Calculated properties

Compound & Space group & Case & Theory & Remark & Result \\
\hline
Zn5SeTe4 & Imm2 & - & DFT-r2SCAN & doubtful & lattice thermal conductivity (κ_xx + κ_yy + κ_zz)/3 at room temperature 10.61 W m⁻¹ K⁻¹; κ_l,avg (300 K, no isotope scattering) 10.95 W m⁻¹ K⁻¹ \\
In2Al2P3As & P-4m2 & +1.5% uniaxial strain along [110] & DFT-PBEsol & - & lowest q = 0 optical phonon frequency ν_opt (minus sign if imaginary) 49.40 cm^-1 \\